Simulation summary

Q: What does AM05 give for CoNi₂Cu₃Zn₃Al₃ (space group No. 35) (remark: doubtful: it includes the strain energy of another functional's geometry)?
A: The energy of mixing from NiCuZnAl and CoCuZnAl in the P4mm structure is 4.795 meV/atom.